Calculated properties

[r2SCAN+rVV10] Si(OEt)4 adsorbed on bare monoclinic HfO2(001), adsorbed as the whole molecule, 0.95 per square nanometre (remark: partly dissociated, with a bond stretched by over 18%; the surface is metastable, as it has a lower form; at best metastable, as a reacted form is lower in r2SCAN+rVV10): shortest bond from adsorbate O to surface Hf = 2.15 Å, shortest bond from adsorbate Si to surface O = 1.65 Å, largest change in Si-O bond length on adsorption = 0.326 Å, largest change in C-O bond length on adsorption = 0.043 Å